Computed values

PdTa2Se2S4 (C2/m) by r²SCAN+rVV10 -> shortest interatomic distance between layers 3.50 Å
PdSr3Ba (Pmn21) by r²SCAN+rVV10 -> shortest interatomic distance between layers 4.37 Å
GaBaN (Pmma) by r²SCAN+rVV10 -> shortest interatomic distance between layers 3.84 Å
RhTaTe4 (Pmn21) by r²SCAN+rVV10 -> shortest interatomic distance between layers 3.83 Å